Computed values

According to r2SCAN+rVV10 shifted to the HSE06 gap, C16H14N4O2 (space group P-1, #2) has a calculated energy difference ΔE (absorption onset minus band gap) of 0.02 eV, an E_onset (direct absorption, α = 10/μm) of 2.21 eV, an optical absorption coefficient for vertical transitions at a wavelength of 589 nm of 0.00 per μm and a theoretical maximum power conversion efficiency of a 0.5 μm thick solar cell from direct absorption of 11.4 %.

According to r2SCAN meta-GGA, ZrHf15 (space group P-6m2, #187) has a density of states at the Fermi level of 0.62 per eV per atom.